Simulation summary

| Formula | Space group | Case | Method | Remark | Electron affinity (EA) [eV] |
|---|---|---|---|---|---|
| trirutile magnesium bismuthate | - | (100) surface plane, terminated by 3 O over Bi$_2$Mg, from the bulk band edges | HSE06 | - | 7.99 |
| triclinic Ca4 Ge1 N4 | P$\bar{1}$ | (010) surface plane, terminated by Ca over Ca and N, from the bulk band edges | r2SCAN | The ionisation energy lies outside the usual range, so it may be wrong | -0.26 |
| orthorhombic Cd3 O4 Zn1 | Pmn2$_1$ | (010) surface plane, terminated by O over CdZnO, from the bulk band edges | HSE06 | - | 5.45 |
| sanmartinite (zinc tungstate) | - | (010) surface plane, terminated by 2 O over Zn, from the bulk band edges | HSE06 | - | 3.75 |
| double perovskite IrZnLa₂O₆ | - | (010) face, outermost layer half a plane of O, subsurface half a plane of O, La, O, ZnIr, O, La, 2 O, 2 O and La, from the bulk band edges | r2SCAN | - | 4.18 |
| monoclinic Hf1 O6 V2 | C2/m | (010) surface plane, terminated by Hf1 O6 V2 over Hf1 O6 V2, from the bulk band edges | r2SCAN+U | - | 4.25 |
| tetragonal Cd1 Mg1 S2 | P$\bar{4}$m2 | (001) surface plane, terminated by a half layer of Cd over S, from the bulk band edges | HSE06 | - | 3.38 |
| orthorhombic La3 O7 Sb1 | Cmcm | (001) surface plane, terminated by La$_2$O$_3$ over 2 O, from the bulk band edges | r2SCAN | - | 0.64 |
| Cu2ZnO4 | Fd-3m | (311) surface, ending in O (out of 3 O) over Cu, from the bulk band edges | r2SCAN | - | 6.63 |
| Rb3BiSe3 | P213 | (110) surface, ending in Se over Rb, from the bulk band edges | r2SCAN+rVV10 | - | 2.63 |
| ZnIr2S4 | Fd-3m | (110) surface, ending in S over Ir, from the bulk band edges | r2SCAN | - | 4.66 |
| orthorhombic titanium oxybromide (TiOBr) | Pmmn | (001) surface plane, terminated by Br over Ti, from the bulk band edges | r2SCAN+U+rVV10 | - | 4.61 |
| orthorhombic B1 Na2 O5 U1 | Cmcm | (110) surface plane, terminated by O over O, from the bulk band edges | HSE06 | - | 2.05 |
| orthorhombic Ga1 Ir1 S1 | Pmn2$_1$ | (011) surface plane, terminated by S over Ir, from the bulk band edges | HSE06 | - | 4.48 |
| monoclinic Ca1 O8 P2 Sn1 Sr1 | P2$_1$/m | (001) surface plane, terminated by Sn over O, from the bulk band edges | HSE06 | - | 0.87 |
| hexagonal lanthanum indate (LaInO$_3$) | P6$_3$cm | (10$\bar{1}$0) surface plane, terminated by O over LaInO, O and LaInO$_3$, from the bulk band edges | r2SCAN | - | 2.74 |